First-principles data

Calculations on Sc2O3 in R-3c, No. 167 with DFT-r2SCAN yield an electronic permittivity of 4.39. In the lab, Sc2O3 (Ia-3) shows an electronic permittivity of 4 (from n squared).

Calculations on NaPbBi2 in P4/mmm with PBEsol, fully quasi-harmonic yield a mean linear thermal expansion at 300 K in the full quasi-harmonic approximation by PBEsol of 35.4 10⁻⁶/K.